We ran RPBE//rev-vdW-DF2 on CH3CH(CH3)NC(CH3)O* + O* → CH3C(CH3)NC(CH3)O* + OH* on Cu(111) (remark: not checked against measurements) and found that its energy change of the surface reaction, each species adsorbed on its own is 0.55 eV. When a Br atom (in Br2Si; bonded to Si) of reacted SiBr4 (split into Br2Si (on Ir) and 2 × Br (on Ir)) on bare Ir(111) surface (coverage 0.98 per nm²) is calculated with r2SCAN on r2SCAN+rVV10 geometries (remark: other products may be lower), the ground-state partial charge on Br from Bader analysis is -0.65 e, the Q_Bader of Br (final state, incl. core-hole charge) is -0.02 e and the extra electrons in the adsorbate's Bader volumes with the core hole relative to the ground state (overestimate of charge transfer) is 0.89. When the gas-phase bond fission of MoO2H2 yielding MoO2H + H is calculated with r2SCAN-D4//ωB97X-D3(BJ) (remark: not checked against measurements), the dissociation energy at 0 K is 2.99 eV. When the surface reaction Ti(C2H4)Cl3_ads → TiCl3_ads + C2H4_ads on Al3Ti(110), Al termination is calculated with rev-vdW-DF2 (remark: this method puts whole depositions too far uphill), the energy change of the surface reaction, each species adsorbed on its own is 0.52 eV. When a Zn atom (bonded to 4 O; 3.95 Å from the defect) at an O vacancy holding one H (charge +1; as H on metal; the missing O was bonded to 1 In, 1 Ga and 1 Zn; nearest metals In at 1.8 Å, Zn at 2.5 Å, Ga at 2.6 Å, In at 3.2 Å and Zn at 3.4 Å) in amorphous phase of In-Ga-Zn-O with 1:1:4 cation stoichiometry is calculated with LAK on r2SCAN geometries (remark: such values missed their lab check; a learned potential made the glass), the C_Q(⁶⁷Zn) is 11.6 MHz. We ran ωB97M-V//ωB97X-D3(BJ) on gaseous MnOF (name: fluorooxomanganese) (remark: not checked against measurements; spin-contaminated) and found that its vertical IE is 10.65 eV, its adiabatic ionisation potential (AIP) is 10.39 eV, its vertical first electron affinity is 2.14 eV, its AEA is 2.26 eV and its vertical detachment energy (VDE) of the anion is 2.43 eV. We ran r2SCAN+rVV10 on HF adsorbed on bare RuAl(110) (coverage 1.00 per nm², intact) (remark: at best metastable, as a reacted form is lower in r2SCAN+rVV10) and found that its surface deformation energy is 0.01 eV, its adsorbate contribution to the deformation energy is 0.02 eV, its adsorbate-surface interaction energy relative to the deformed fragments is -0.38 eV, its nonlocal correlation contribution to the adsorption energy (dispersion) is -0.08 eV, its ΔZPE of adsorption is 0.03 eV and its highest normal-mode wavenumber of the adsorbate in the harmonic approximation is 3482 cm-1. We ran rev-vdW-DF2//r2SCAN+rVV10 on hexafluoroacetylacetone (enol) adsorbed on clean TiN(100) (1.16 nm² cell) (remark: not checked against measurements) and found that its energy of molecular adsorption, with negative values meaning bound is -2.72 eV. We ran HSE06 ΔSCF on r2SCAN+rVV10 geometries on a C atom (in a molecule with no bond to the surface; bonded to 3 H and Si; one of 3 alike) of intact adsorbed SiMe3(OMe) on α-cristobalite SiO2(101) with 4.9 Q³ silanols/nm² (coverage 0.61 per nm²) (remark: not checked against measurements) and found that its core-level C 1s binding-energy shift (relative to C bonded to 3 H and Si in gaseous SiMe3(OMe)) is -0.06 eV. When an O atom (bonded to 1 In and 2 Zn; 2.99 Å from the defect) at an O vacancy holding one H (charge +1; as H on metal; the missing O was bonded to 2 Ga and 2 Zn; nearest metals Zn at 1.7 Å, Ga at 1.7 Å, Ga at 2.3 Å, Zn at 2.6 Å and Zn at 3.6 Å) in amorphous InGaZnO4 is calculated with HSE06 on r2SCAN geometries (remark: such values missed their lab check; a learned potential made the glass), the ¹⁷O NMR quadrupolar coupling parameter C_Q is 4.88 MHz. When the reaction SiH2Cl2(g) + H* → SiH2Cl* + HCl(g) (exchange with a surface group; the two bonds swap partners) at a surface C atom on H-capped 4H-SiC(000-1) (0.98 nm² cell) is calculated with HSE06-D3(BJ)//r2SCAN+rVV10 with a CCSD(T) cluster correction (remark: not checked against measurements), the E_act (adsorbed reactants → TS) is 2.65 eV, the ETS relative to the separated reactants is 2.28 eV, the reverse activation barrier Ea,r with respect to the adsorbed products is 2.25 eV and the overall kinetic barrier (largest E_later − E_earlier over all pairs of states, counting desorption) is 2.65 eV. We ran r2SCAN molecular dynamics on the recoil ejection of SiF2 from the surface of initially clean Si(100)-p(2×2) (asymmetric dimers) with 5.1 HF/nm² added (kick along the outward normal to the group SiF2 as a whole, which has 2 Si-Si bonds to the surface and whose Si lies 1.37 Å below the highest atom, 1.18 nm² cell at 0 K, one trajectory after a recoil of 5.607 eV) and found that its vertical displacement of SiF2 at 13.3 fs is 0.52 Å, its vertical displacement of SiF2 at 28.3 fs is 1.03 Å, its vertical displacement of SiF2 at 47.8 fs is 1.53 Å, its vertical displacement of SiF2 at 83.8 fs is 2.00 Å, its vertical displacement of SiF2 at 155.8 fs is 2.51 Å and its vertical displacement of SiF2 at 220.3 fs is 3.01 Å. When the gas-phase reaction HfCpCl3 + SiH(OSiH3)3 → Hf(Si(OSiH3)3)CpCl2 + HCl (second reactant: a molecular model of a hydride; surface modeled: silica) is calculated with transition-state theory with Eckart tunneling on r2SCAN-D4//ωB97X-D3(BJ) (remark: not checked against measurements; another of the model's groups binds in the highest saddle, which may lie too low), the log10 of the bimolecular rate constant in cm³/(molecule·s) at 100 °C (high-pressure limit) is -45.8, the log10 of the bimolecular rate constant in cm³/(molecule·s) at 200 °C (high-pressure limit) is -39.7, the log10 of the bimolecular rate constant in cm³/(molecule·s) at 300 °C (high-pressure limit) is -35.6 and the log10 of the bimolecular rate constant in cm³/(molecule·s) at 400 °C (high-pressure limit) is -32.8. When gaseous NOI⁺ (doublet, cation of: iodooxonitrogen) is calculated with ωB97X-D3(BJ), the Hirshfeld charge q(N) is 0.35 e, the Hirshfeld charge q(O) is 0.28 e, the Hirshfeld charge q(I) is 0.37 e, the Hirshfeld spin on N is -0.05, the Hirshfeld spin on O is -0.06 and the Hirshfeld spin on I is 1.11. When gaseous CF3OCF3⁻ (doublet, in loosely held pieces, anion of: bis(trifluoromethyl) ether) is calculated with ωB97X-D3(BJ), the maximum Hirshfeld net spin (α − β) at any one fluorine centre is 0.10, the least positive Hirshfeld spin population of any carbon atom is 0.01, the maximum Hirshfeld net spin (α − β) at any one carbon centre is 0.65 and the Hirshfeld spin on O is 0.07. We ran r2SCAN+rVV10 on the etch step *Zr + *OH + HBr(g) → *Zr-Br + H2O(g) (HBr turning OH into H2O) on hydroxylated monoclinic ZrO2(-111), with 2.3 terminal OH, 2.3 bridging OH and 2.3 H2O per nm² (1.33 nm² cell) and found that its ZPE contribution to the overall reaction energy (reactants and products both separated) is 0.04 eV. We ran DD-RSH-CAM on P on Pb's site in tetragonal PbTiO3 (P4mm) and found that its nearest-neighbour P–O distance, charge state +3 is 1.44 Å, its off-center displacement of P (charge state +3) is 1.03 Å, its nearest-neighbour P–O distance, charge state +1 is 1.63 Å, its off-center displacement of P (charge state +1) is 0.89 Å, its nearest-neighbour P–O distance, charge state 0 is 1.63 Å and its off-center displacement of P (charge state 0) is 0.88 Å. We ran ωB97M-V//ωB97X-D3(BJ) on gaseous IrBr (name: iridium monobromide) and found that its cation energy change on optimisation from the neutral molecule's geometry is -0.14 eV. We ran ωB97M-V/SMD//B3LYP-D4 on H3O⁺-assisted cleavage of the Ge–O bond by HF in water for the Ge(OH)2F-OGe(OH)3 cluster model of GeO2 (3 further explicit waters, etchant at 1 mol/L, its parts already together, associative path) (remark: this method missed its lab check) and found that its ΔE‡_elec(gas) contribution to ΔG‡ (25 °C) is -43.6 kJ/mol, its continuum solvation contribution to ΔG‡ at 25 °C is -5.8 kJ/mol, its ΔZPE‡ at 25 °C is 14.3 kJ/mol, its thermal enthalpy contribution to ΔG‡ at 25 °C is -2.7 kJ/mol and its entropic contribution (−TΔS‡) to the Gibbs free energy of activation at 25 °C is 63.9 kJ/mol. When the gas-phase dissociative ionization e⁻ + GeH2(vinyl) → GeH2 + C2H3⁺ + 2 e⁻ is calculated with PBE0-D3(BJ)//ωB97X-D3(BJ) (remark: not checked against measurements), the thermochemical reaction threshold ΔE(0 K) is 11.33 eV. We ran rev-vdW-DF2 on AlF(ads) on W(110) (1.14 nm² cell) (remark: not checked against measurements; lies above a mixture of thinner and denser layers in rev-vdW-DF2) and found that its average E_ads at 3.5 adsorbates/nm², negative for exothermic adsorption is -3.00 eV and its average E_ads at 5.3 adsorbates/nm², negative for exothermic adsorption is -2.96 eV. We ran RPBE//r2SCAN+rVV10 on the etch step *AlCl2 + Cl2(g) → *AlCl2-Cl + Cl (on 1 Al and 1 N) (Cl2 splitting its Cl-Cl bond; once the site has reacted with 2 Cl2) on bare AlN(10-10) (0.93 nm² cell) (remark: not checked against measurements; a barrierless path may exist; a higher saddle may lie on the way; a lower path may exist; the saddle covers only a later part of the step) and found that its activation energy from the initial state is 0.12 eV and its TS energy relative to separated reactants is -2.13 eV. We ran RPBE + Boltzmann transport on Y2Rh3Ge (R-3m) (remark: the same calculation in r2SCAN missed its lab check) and found that its a-axis phonon-limited resistivity at 673 K is 103 μΩ·cm, its electrical resistivity due to phonon scattering at 673 K, current along c is 41.6 μΩ·cm and its ρph,avg at 673 K (average over directions) is 69.0 μΩ·cm. When a rutile-based superlattice of TiO2 and HfO2 layered parallel to the (100) plane (2 and 2 cation planes in turn, stress-free, space group Pc, the ideal rutile cell's axes) is calculated with LDA (remark: not checked against measurements; the cell is polar, so this may be a frozen ferroelectric's response; undoped rutile TiO2 comes out much too soft), the point-charge polarization with formal ionic charges is 18.6 μC/cm2. When C_i in rhombohedral yttrium oxyfluoride (#166) is calculated with DD-RSH-CAM, the nearest-neighbour C–O distance, charge state +4 is 1.25 Å, the nearest-neighbour C–O distance, charge state +2 is 1.29 Å, the nearest-neighbour C–O distance, charge state +1 is 1.41 Å and the nearest-neighbour C–O distance, charge state 0 is 1.51 Å. When an O atom (neighbours In at 2.14 Å (which has 5 O), In at 2.17 Å (5 O), In at 2.22 Å (5 O), In at 2.31 Å (6 O); 2.76 Å from the defect) at an O vacancy holding one H (charge +1; as H on metal; the missing O was bonded to 2 In and 1 Ga; nearest metals Ga at 2.0 Å, In at 2.4 Å, In at 2.7 Å, In at 3.1 Å and In at 3.3 Å) in amorphous phase of In-Ga-Zn-O with 10:1:1 cation stoichiometry is calculated with HSE06 ΔSCF on r2SCAN geometries (remark: not checked against measurements; a learned potential made the glass; without the cell's charged background, about 0.2 eV higher per unit of positive charge), the ΔEB(O 1s) with respect to the pristine-film O average is 0.28 eV. We ran HSE06 (partly with r2SCAN force constants) + T-matrix and Boltzmann transport on Y_In in cubic indium arsenide (#216) (neutral, 1e20 defects/cm³) (remark: the same calculation in r2SCAN missed its lab check) and found that its lattice thermal conductivity at 300 K with a boundary scattering length of 20 nm is 2.92 W/mK, its lattice thermal conductivity at 300 K with a boundary scattering length of 100 nm is 5.71 W/mK and its lattice thermal conductivity at 300 K with a boundary scattering length of 1000 nm is 10.0 W/mK. We ran ωB97M-V//ωB97X-D3(BJ) on gaseous Ti(MeCp)F2 (name: difluoro(methylcyclopentadienyl)titanium) (remark: not checked against measurements) and found that its adiabatic ionisation potential (AIP) is 7.67 eV. When interstitial O in amorphous In-Ga-Zn oxide (In:Ga:Zn = 1:3:6) (at a site where it rests at charge 0 as a peroxide ion, with O bonded to Zn at 1.96 Å, Zn at 1.98 Å, and O bonded to Zn at 2.01 Å, Zn at 2.07 Å) is calculated with r²SCAN (remark: a learned potential made the glass; not checked against measurements, and a related check on crystals missed; a single hole may be bound too weakly; one site in one model; includes a lasting rearrangement of the glass), the defect correlation energy U_eff is 0.09 eV. When gaseous MoO2Me⁺ (singlet, cation of: methyldioxomolybdenum) is calculated with ωB97X-D3(BJ), the zero-point energy is 1.146 eV, the harmonic wavenumber of the lowest-frequency vibration is 131 cm-1 and the highest vibrational frequency in the harmonic approximation is 3167 cm-1. When Br_O in α-alumina (#167) (net spin 1 μB at charge +4 and 2 μB at charge +3, in a metastable form at charge +3) is calculated with HSE06 (remark: it has rearranged away from the named sites; one charge is never the lowest (negative U); the spin is unsure; an unsure charge correction; such energies were too low in their lab check), the vertical PL energy, conduction band electron captured by the defect at q = +4 is 4.41 eV and the vertical valence-band-to-defect transition energy, initial charge +4 is 3.70 eV. When the gas-phase dissociative electron attachment e⁻ + GeMeBr3 → GeMeBr2 + Br⁻ is calculated with CCSD(T)//ωB97X-D3(BJ) (remark: not checked against measurements), the thermochemical reaction threshold ΔE(0 K) is 0.11 eV.